1. Mo (Im-3m, no. 229), (100) cleavage through a layer of interstitial F, 2.52 F per nm² or 1 per 4 primitive cells of the plane, neutral cell, cut between atomic planes 1.58 Å apart: PBEsol on rescaled r2SCAN geometries (remark: not checked against measurements; may be of another magnetic state) E_seg per F atom (bulk → relaxed cleavage surface, negative values weaken cohesion) -5.97 eV, relative change in relaxed work of separation with respect to the pure crystal -34.5 %, relaxed work of separation W_sep (both surfaces combined) 4.64 J m-2